First-principles data

* LaPd [Cmcm]: r²SCAN r2SCAN London penetration depth λ<sub>L</sub> in the clean limit, including any SOC correction 49 nm, ξ<sub>clean</sub> (r²SCAN, incl. spin-orbit coupling correction, if any) 1704 nm, twice the first moment of the Eliashberg function α²F(ω) 39.1 meV², Allen-Dynes logarithmic average frequency ω<sub>ln</sub> (r2SCAN, any SOC correction included) 8.0 meV
* PtSnS [Pca21]: r²SCAN shear modulus G 68 GPa, tensile modulus 172 GPa
* CuHg<sub>2</sub>BS<sub>4</sub> [I-42m, tetragonal]: r2SCAN+rVV10 net magnetization 0.00 μB/atom
* Hf<sub>2</sub>Ge [I4/mcm, tetragonal]: r2SCAN, intrinsic part, bands filled at 300 K σ<sub>SH</sub> (r2SCAN, spin ∥ spin current) 94 ħ/e S/cm, spin Hall conductivity σ<sub>SH</sub> from the r2SCAN meta-GGA -233 ħ/e S/cm